First-principles data

1. GaN in P6<sub>3</sub>mc, Cd on Ga's site at the threading screw (c-type) dislocation, Burgers vector b = [0001], ξ ∥ [0001], most stable core structure found, defect spacing of 10.4 Å along the dislocation line: r²SCAN distance from Cd to its nearest atom (in the bulk, charge -1) 2.18 Å, Löwdin charge of Cd (in the bulk, charge -1) 1.54 e